{"formula": "organosilicate glass (SiCOH) with one methyl group to each Si (modelled as Si22C22O33H66)", "case": "reaction Si-O + NH3 → Si-NH2 + H-O of one molecule with one Si-O bond, at one 1.63 Å bond picked for a low transition state, with the attacked Si bonded to 3 O and 1 C, and the leaving O to 2 Si at an angle of 140° to the bond, before the molecule comes", "xc": "r²SCAN+rVV10", "remark": "the glass is a bond-switching model", "partial charge of the attacked silicon from Bader analysis [e]": 3.16, "QTAIM charge of the leaving O atom [e]": -1.64}
{"formula": "a-Al2O3 with a surface OH coverage of 7.2 per nm²", "case": "inhibitor layer of 1-hexyne (bound by BuCCH + H* → C6H11*), 1.11 nm² cell", "xc": "ωB97M-V//r²SCAN+rVV10", "remark": "r2SCAN+rVV10 missed its lab check on layers' densities and losses; one patch of a glass that a learned potential made; sensitive to the site; the slab has a lower form; this layer may not form", "reaction energy per added molecule from 0 to 0.9 per nm² [eV]": -2.01, "reaction energy per added molecule from 0.9 to 1.8 per nm² [eV]": -1.96, "reaction energy per added molecule from 1.8 to 2.7 per nm² [eV]": -1.72, "reaction energy per added molecule from 2.7 to 3.6 per nm² [eV]": -1.75, "reaction energy per added molecule from 3.6 to 4.5 per nm² [eV]": -1.42}
{"formula": "clean Ge(100)-p(2×2) with buckled dimers", "case": "etch step Cl2(g) → 2 Cl (each on 1 Ge) (Cl2 breaking its Cl-Cl bond), 1.28 nm² cell", "xc": "r²SCAN+rVV10", "remark": "not checked against measurements", "reaction energy from the separated reactants to the product [eV]": -4.35}
{"formula": "formation of IrF5 and HF from IrF6 and a free H atom via gas-phase abstraction", "xc": "transition-state theory with Eckart tunneling on ωB97M-V//ωB97X-D3(BJ)", "remark": "not checked against measurements; spin-contaminated; part of the path wasn't followed, so the barrier may be higher; strong spin-orbit coupling is left out", "log10 of the reaction efficiency k/k_coll at 100 °C in the high-pressure limit": -2.0, "log10 of the reaction efficiency k/k_coll at 200 °C in the high-pressure limit": -1.9, "log10 of the reaction efficiency k/k_coll at 300 °C in the high-pressure limit": -1.8, "log10 of the reaction efficiency k/k_coll at 400 °C in the high-pressure limit": -1.7}